Calculated properties

Compound	Functional	Distance between the newly bonded Mo and Cl atoms in the first product [Å]	BO_Mayer(Mo–Cl) of the new bond in product 1	q_Hirshfeld(Mo) in product 1 [e]	Newly formed Al–H bond distance in product 2 [Å]	Mayer bond order between the newly bonded Al and H atoms in the second product	q_Hirshfeld(Al) in product 2 [e]
gas-phase ligand exchange MoH2(EtCp)2 + AlCl3 → MoH(EtCp)2Cl + AlHCl2	ωB97X-D3(BJ)	2.46	0.81	0.43	1.56	0.96	0.54